| crystal | symmetry | system | method | remark | work function [eV] | experimental value |
|---|---|---|---|---|---|---|
| YNi | - | (001)-oriented film, around 11 Å in thickness | DFT (r2SCAN) | - | 3.10 | - |
| orthorhombic CoNi₂Si₆ (110) | Immm | t_film = 6.2 Å | DFT (LDA) | - | 5.03 | - |
| trigonal HfTi₂N₃ (101̄0) | P3̄m1 | t_film = 5.4 Å | DFT (PBE) | - | 4.11 | - |
| hcp Os (101̄0) | - | t_film = 9.4 Å | rev-vdW-DF2 | - | 4.78 | work function 5.34 eV (single crystal, (10-10) face) |
| Na2AgSn | P63/mmc | (10-10) surface, 12.6 Å film | WC | - | 2.63 | - |
| orthorhombic TaWN₂ (100) | Imm2 | t_film = 5.8 Å | DFT (PBE) | - | 4.49 | - |
| monoclinic HfNbS₄ | P2/m | nanosheet, N = 4 layers | rev-vdW-DF2 | - | 5.70 | - |
| face-centered cubic Co (001) | - | t_film = 3.5 Å | revPBE | - | 3.98 | Co (fcc, Fm-3m): work function 5 eV |
| 1T-TiSe₂ | P3̄m1 | nanosheet, N = 2 layers | rev-vdW-DF2 | - | 5.53 | - |
| hexagonal RhAl₃ (112̄0) | P6̄m2 | t_film = 8.7 Å | DFT (PBEsol) | - | 4.21 | - |
| hexagonal ordered Sn₀.₅Ge₀.₅ (0001) | P6̄m2 | 21.6 Å film with H-terminated surfaces | DFT (PBEsol) | - | 4.52 | - |
| tetragonal Y₂BiO₂ (101) | I4/mmm | t_film = 11.1 Å | DFT (LDA) | - | 2.59 | - |
| rhombohedral CoAg (101̄0) | R3̄m | t_film = 5.4 Å | BLYP | - | 4.03 | - |
| cubic BaPtGe (001) | P2₁3 | t_film = 13.7 Å | DFT (PBE) | - | 2.96 | - |
| monoclinic NiCu (100) | C2/m | t_film = 12.1 Å | DFT (PBEsol) | - | 5.16 | - |
| cubic LiAg₂Cd (110) | Fm3̄m | t_film = 6.9 Å | DFT (PBE) | - | 3.96 | - |
| ZrTiSi4 | C2/m | (110) surface, 7.0 Å film | DFT (PBE) | - | 3.32 | - |
| rhombohedral GeSb₂Te₄ | R3m | nanosheet, N = 2 layers | rVV10 | doubtful | 5.37 | - |
| NbCd3 | - | (111) film, about 12 Å thick | DFT (PBE) | - | 4.06 | - |
| orthorhombic PdNiSi₂ (110) | Pmm2 | t_film = 4.6 Å | DFT (PBEsol) | - | 4.92 | - |
| NiSi2 | Fm-3m | (111) surface, 9.3 Å film | DFT (PBE) | - | 4.50 | NiSi2 (Fm-3m): work function 5.03 eV |
| α-SrSi₂ (001) | - | t_film = 8.1 Å | DFT (PBEsol) | - | 3.63 | - |
| tetragonal Zr₂CN (110) | P4/mmm | t_film = 7.0 Å | AM05 | - | 2.75 | - |
| trigonal HfWC (112̄0) | P3m1 | t_film = 7.7 Å | DFT (PBEsol) | - | 3.56 | - |
| tetragonal LiBi (110) | P4/mmm | t_film = 11.8 Å | rSCAN | - | 4.05 | - |
| Ti₂WSi₆ | - | (100)-oriented film, ~8 Å thick ({001} of the parent tetragonal lattice) | DFT (PBE) | - | 4.18 | - |
| MgZn4O5 | C2/m | (100) surface, 8.7 Å film | DFT (LDA) | - | 5.05 | - |
| PbSb₂Te₄ | - | point defect Al_Pb in a sheet, 1 out of 4 | MS2 | - | 4.51 | - |
| Mn3Zn2Al | P4/mmm | (110) surface, 7.8 Å film | AM05 | - | 3.91 | - |
| TiCrO4 | Cmmm | (100) surface, 9.6 Å film | optB88-vdW | - | 6.47 | - |
| tetragonal OsGa₃ (001) | P4₂/mnm | t_film = 10.1 Å | DFT (r2SCAN) | - | 4.73 | - |
| tetragonal V₂MnFe (110) | P4/mmm | t_film = 4.0 Å | DFT (r2SCAN) | doubtful | 4.45 | - |